InGaZnO<sub>4</sub> (amorphous, low density, 5.53 g/cm³), O atom (bonded to 2 In and 1 Ga; 3.37 Å from the defect) at interstitial H (charge +1; as a hydroxyl; nearest metals In at 2.5 Å, Zn at 2.6 Å, In at 2.6 Å, Zn at 2.7 Å and Ga at 2.9 Å) by HSE06 on r2SCAN geometries (remark: such values missed their lab check; a learned potential made the glass; includes a lasting rearrangement of the glass; the sign means little, as η is near 1) -> quadrupole coupling C_Q of ¹⁷O 5.25 MHz